Computed values

ZrHfSiGe [Pmm2] by DFT (PBEsol) → DOS within ~0.2 eV of E_F 0.396 states/eV per atom
PbSi2C2Sn [Imm2, orthorhombic] by DFT (PBE) → DOS within ~0.2 eV of E_F 0.193 states/eV per atom
ThSi (thorium silicide) [P6_3/mmc, hexagonal], uniaxial ε_[0001] = +3%, ε_⊥ = 0 by DFT-LDA → DOS within ~0.2 eV of E_F 0.401 states/eV per atom, average Fermi velocity 2.642 10⁵ m/s, strain energy 15.53 meV per atom, axial stress under uniaxial loading (tensile positive) 4.998 GPa
Cs2PtAuF6 [Fm-3m] by BLYP → DOS within ~0.2 eV of E_F 0.183 states/eV per atom
MoAg [Cmmm], +2% uniaxial strain along [001] by rSCAN → DOS within ~0.2 eV of E_F 0.678 states/eV per atom, average Fermi velocity 5.695 10⁵ m/s
TiWN2 (titanium tungsten nitride) [R-3m, rhombohedral], 3 GPa by DFT (PBE) → DOS within ~0.2 eV of E_F 0.508 states/eV per atom, average Fermi velocity 6.175 10⁵ m/s
InGaNAs [P3m1, trigonal] by TPSS → DOS within ~0.2 eV of E_F 0.369 states/eV per atom
CoFe [Cmmm] by DFT (r2SCAN) → DOS within ~0.2 eV of E_F 0.454 states/eV per atom, average Fermi velocity 5.810 10⁵ m/s, spin polarization around the Fermi energy -46.95 %, largest single-site spin moment (m_max) 2.982 μ_B; vs measured: CoFe (Pm-3m): ordered moment 2.9 μB (for Fe)